DFT results

an adatom of Sb on free-standing monolayer 2H-WS2 | r2SCAN+rVV10 (remark: such values missed their lab check) | transition level ε(0/+1) measured from the VBM: 0.47 eV | transition level ε(0/+1) measured down from the CBM: 1.50 eV | ε(+1/0) − E$_{vac}$: -5.48 eV | transition level ε(-1/0) measured from the VBM: 2.21 eV | transition level ε(-1/0) measured down from the CBM: -0.23 eV | ε(0/-1) − E$_{vac}$: -3.74 eV
amorphous phase of In-Ga-Zn-O with 2:2:1 cation stoichiometry, O atom (of a hydroxyl; neighbours Zn at 1.92 Å (which has 4 O), In at 2.06 Å (5 O); H at 0.991 Å; 0.99 Å from the defect) at interstitial H (charge -1; as a hydroxyl; nearest metals Zn at 2.4 Å, Ga at 2.5 Å, In at 2.5 Å, In at 3.0 Å and Ga at 3.2 Å) | LAK on r2SCAN geometries (remark: such values missed their lab check; a learned potential made the glass; it may ionize in a larger cell; metals trap two of the electrons, and in HSE06 such forms are almost never as stable as charge +1) | ¹⁷O QCC (C_Q): 4.70 MHz | electric field gradient asymmetry parameter: 0.85